Calculated properties

crystal; space group; theory; result
ScRhH₃; #221; r2SCAN meta-GGA; theoretical band gap 0.00 eV
LaSe2; P21/c; r2SCAN meta-GGA; ion-clamped dielectric constant (r²SCAN) 11.15